DFT results

When orthorhombic strontium silver copper arsenide (Sr2AgCuAs2) in Amm2 is calculated with HSE06, the calculated E_gap is 0.57 eV.

We ran r2SCAN on tetragonal Zr-Co-Pt compound ZrCoPt2(100) in I4/mmm (7.8 Å thick film) and found that its electronic DOS in a window of about ±0.2 eV centered on the Fermi energy is 0.674 states/eV per atom, its spin polarization around the Fermi energy is -25.19 % and its largest local spin magnetic moment μ_spin is 2.120 μB.